First-principles data

Calculations on Y2ScInS6 (No. 146) (at 300 K) with r²SCAN yield an intragranular κ_lat along the a axis (grain size 100 nm) of 1.6 W/mK, a κL along b in a single 100 nm grain of 1.6 W/mK and a c-axis lattice thermal conductivity of a single 100 nm grain of 1.7 W/mK. Calculations on Be2SnGeP4 (No. 82) (at 300 K) with r²SCAN yield an intragranular κ_lat along the a axis (grain size 100 nm) of 11 W/mK, a κL along b in a single 100 nm grain of 11 W/mK and a c-axis lattice thermal conductivity of a single 100 nm grain of 9.2 W/mK. With r²SCAN, we obtain for RuAsTe (No. 14) (at 600 K) an intragranular κ_lat along the a axis (grain size 100 nm) of 5.9 W/mK, a κL along b in a single 100 nm grain of 6.4 W/mK and a c-axis lattice thermal conductivity of a single 100 nm grain of 6.5 W/mK. Calculations on AgCdGaTe3 (No. 8) (at 300 K) with r2SCAN+rVV10 yield an intragranular κ_lat along the a axis (grain size 100 nm) of 0.84 W/mK, a κL along b in a single 100 nm grain of 1.4 W/mK and a c-axis lattice thermal conductivity of a single 100 nm grain of 0.88 W/mK. With r²SCAN, we obtain for La3CrWO6S3 (No. 176) (at 600 K) an intragranular κ_lat along the a axis (grain size 100 nm) of 1.2 W/mK, a κL along b in a single 100 nm grain of 1.2 W/mK and a c-axis lattice thermal conductivity of a single 100 nm grain of 2.5 W/mK. Calculations on YN (P63/mmc) (at 300 K) with r²SCAN yield an intragranular κ_lat along the a axis (grain size 100 nm) of 14 W/mK, a κL along b in a single 100 nm grain of 14 W/mK and a c-axis lattice thermal conductivity of a single 100 nm grain of 34 W/mK. With r²SCAN, we obtain for CuTiF6 (copper(II) hexafluorotitanate) (No. 2) (at 300 K) an intragranular κ_lat along the a axis (grain size 100 nm) of 2.7 W/mK, a κL along b in a single 100 nm grain of 2.1 W/mK and a c-axis lattice thermal conductivity of a single 100 nm grain of 3.4 W/mK. Calculations on HfS2 (hafnium(IV) sulfide) (No. 11) (at 300 K) with r²SCAN yield an intragranular κ_lat along the a axis (grain size 100 nm) of 3.5 W/mK, a κL along b in a single 100 nm grain of 5.9 W/mK and a c-axis lattice thermal conductivity of a single 100 nm grain of 6.2 W/mK. With r2SCAN+U, we obtain for Na2CoGeO4 (No. 31) (at 600 K) an intragranular κ_lat along the a axis (grain size 100 nm) of 5.1 W/mK, a κL along b in a single 100 nm grain of 2.3 W/mK and a c-axis lattice thermal conductivity of a single 100 nm grain of 3.5 W/mK. With r2SCAN+U, we obtain for Ca3FeRhO6 (No. 167) (at 300 K) an intragranular κ_lat along the a axis (grain size 100 nm) of 2.9 W/mK, a κL along b in a single 100 nm grain of 2.9 W/mK and a c-axis lattice thermal conductivity of a single 100 nm grain of 5.2 W/mK. With r²SCAN, we obtain for BaHCl (barium hydride chloride) (No. 129) (at 300 K) an intragranular κ_lat along the a axis (grain size 100 nm) of 3.1 W/mK, a κL along b in a single 100 nm grain of 3.1 W/mK and a c-axis lattice thermal conductivity of a single 100 nm grain of 1.9 W/mK. With r2SCAN+U, we obtain for Zn2CoWO6 (R3) (at 300 K) an intragranular κ_lat along the a axis (grain size 100 nm) of 1.9 W/mK, a κL along b in a single 100 nm grain of 1.9 W/mK and a c-axis lattice thermal conductivity of a single 100 nm grain of 1.8 W/mK.